Calculated properties

We ran DFT (r2SCAN) on the (201) surface of FeSi-type OsSi (P213) and found that its surface energy is 2.52 J/m².
When Y₆Ag₂In (Immm) is calculated with DFT (r2SCAN), the shear modulus is 21 GPa and the Young's modulus is 56 GPa.
When BaMn₂P₂ (I4/mmm) is calculated with Boltzmann equation in r2SCAN (remark: without scattering by spins), the ratio of the lattice thermal conductivity in r2SCAN at 300 K in the best direction to that in the worst is 1.96, the lattice thermal conductivity in r2SCAN at 300 K in the worst direction is 3.47 W/(m K) and the mean lattice thermal conductivity at 300 K by the Boltzmann equation in r2SCAN is 5.70 W/(m K).
When Sc₃AlSi₂(001) (Immm) is calculated with DFT (r2SCAN), the surface energy is 1.17 J/m².
When ScMg2Zn (F-43m) is calculated with DFT (r2SCAN), the shear modulus is 37 GPa and the Young's modulus is 92 GPa.
When rock-salt yttrium monoxide is calculated with DFT (r2SCAN), the volume is 13.8 Å³ per atom.
We ran r2SCANh on lanthanum beryllate (La₂Be₂O₅) (C2/c) and found that its volume is 11.4 Å³ per atom.
When Sr₃AsP₂ (P-62m) is calculated with AMSET without the carriers' screening of phonons (r2SCAN's bands fitted to HSE06's, with spin-orbit coupling), the share of polar phonons in the pure crystal's scattering of holes at 600 K is 97 %, the ratio of the best axis's peak power factor with holes at 600 K by AMSET to the worst axis's at that doping is 2.0, the peak power factor with holes at 600 K by AMSET along the best axis is 8.2 μW/(cm K²), the conductivity with 10¹⁹ holes per cm³ at 600 K by AMSET is 19 S/cm and the mobility with 10¹⁹ holes per cm³ at 600 K by AMSET is 12 cm²/(V s).
We ran hybrid DFT (HSE06) on Ba₆In₂O (R-3) and found that its theoretical band gap is 0.00 eV.
When the (100) surface of Y4IrIn (F-43m) is calculated with DFT (r2SCAN), the surface energy is 1.22 J/m².
We ran r2SCAN+U on MgFeSi₂O₆ (C2/c) and found that its net moment is 0.00 μB per atom.
When Ba₂MnTe₃(100) (Pnma) is calculated with DFT (r2SCAN), the surface energy is 0.45 J/m².